Compound; Symmetry; Theory; Remark; Result
Zr₅In₃; Cmmm; DFT (r2SCAN); -; "unscreened Drude plasma frequency ħω_p 2.82 eV; energy of the lowest plasmon mode 14.55 eV; solar absorptivity of the opaque material 41 %; visible light transmission (VLT) through a 10 nm film 23 %; width of the hyperbolic frequency range 0.00 eV; avg. Im ε_inter for λ from 800 to 2500 nm 45"
Zr₃Co₂RuGa₃; P-62m; DFT (r2SCAN); -; "absolute value of eQV_zz/h at the cobalt nucleus 84.4 MHz; highest Co NQR frequency 18.1 MHz; electric field gradient Vzz at Ru 14.6 ×10²¹ V/m²; ηQ(Ru) 0.00; absolute value of eQV_zz/h at the ruthenium nucleus 162 MHz; highest Ru NQR frequency 48.6 MHz"
Cs2CaCdBi2; P-4m2; r²SCAN+rVV10; -; cell volume per atom 40 Å³ per atom
Sc₄Au₂ZnGa; R-3m; DFT (r2SCAN); -; "scandium 3d occupation number per atom 1.9; band center ε_3d − EF of occupied Sc states -2.16 eV; gold 5d occupation number per atom 9.6; band center ε_5d − EF of occupied Au states -5.27 eV; zinc 3d occupation number per atom 9.9; band center ε_3d − EF of occupied Zn states -7.42 eV"
Mg₅AgIn; P4/mmm; DFT (r2SCAN); metallic, and in good metals electrons carry most of the heat; "bulk/shear modulus ratio 1.90; longitudinal sound velocity 4.61 km/s; transverse sound velocity 2.57 km/s; average elastic wave velocity vm 2.86 km/s; Debye temperature (ΘD) 302 K; κ_min 0.68 W m⁻¹ K⁻¹"
Y3W2N6; I4/mmm; DFT (r2SCAN); -; "plasma frequency 3.63 eV; root-mean-square Fermi velocity 5.65 ×10⁵ m/s; figure of merit ρ0λ 22.9 ×10⁻¹⁶ Ω m²; plasma frequency along the direction where it is lowest 1.50 eV; Drude plasma energy (maximum over directions) 4.32 eV; ρλ product along the best axis 16.6 ×10⁻¹⁶ Ω m²"
SrMgAgIn₂; Imm2; DFT (r2SCAN); -; DOS at the Fermi level 0.49 per eV per atom
Mg₈PtBi₂; C2/m; DFT (r2SCAN); -; avg. Im ε_inter for λ from 800 to 2500 nm 33
LuSc2Pd4Si4; Immm; DFT (r2SCAN); -; "N_5d(EF) of Lu in states/(eV·Lu atom) 0.76; N_4f(EF) of Lu in states/(eV·Lu atom) 0.002; N_3d(EF) of Sc in states/(eV·Sc atom) 0.65; N_4d(EF) of Pd in states/(eV·Pd atom) 0.28; N_3p(EF) of Si in states/(eV·Si atom) 0.38"
BaBr3; P21/m; r²SCAN+rVV10; -; "ε″ (interband, 3 eV) 0.08; ε″ (interband, 5 eV) 0.02"
Pd₂InGa; P4/mmm; DFT (r2SCAN); -; "R(450 nm) 46 %; R(550 nm) 52 %; R(633 nm) 53 %; R(650 nm) 55 %"
Sc₆Zr₃In; P2₁/m; DFT (r2SCAN); -; ΔHf -0.1 eV/atom